Computed values

With HSE06 ΔSCF on r²SCAN geometries, we obtain for an O atom (neighbours Ga at 1.80 Å (which has 4 O), Zn at 1.92 Å (4 O), In at 2.09 Å (6 O)) in amorphous InGaZnO4 (cooled at 3 K/ps) (defect-free, quenched sample 2) (remark: not checked against measurements; a learned potential made the glass) a ΔBE(O 1s) relative to the O mean in the defect-free film of -0.14 eV.